With r2SCAN, we obtain for Li2Mg2Nb5Ir5Zn4Ga2 (Imm2) a rigidity modulus of 67 GPa and a Young's modulus of 180 GPa.
Calculations on Ti₄N₃ (I4/mmm) with r2SCAN yield a bulk modulus K of 247 GPa.